Calculated properties

When half-Heusler LuPtSb (F-43m) is calculated with DFT (r2SCAN), the shear modulus is 56 GPa and the Young's modulus is 145 GPa.